DFT results

Ti7WC6N2 (Pm), Pb substituting for Ti (site 1 of 7), 1 in 14 | r²SCAN (remark: doubtful: two programs disagree under PBEsol) | substitution energy 9.44 eV
FeTi3S6 (P-31c, #163), neutral Fe_Ti (site 1 of 2), 40-atom cell, from the pure elements | GGA-PBEsol | formation energy 2.13 eV
Au2TlRbI4 (I222, #23) | GGA-PBEsol | volume 37.8 Å³ per atom
Pb5S4Se (I4/m, #87), (110) surface, 13.3 Å film | SCAN+rVV10 | ionization energy 4.80 eV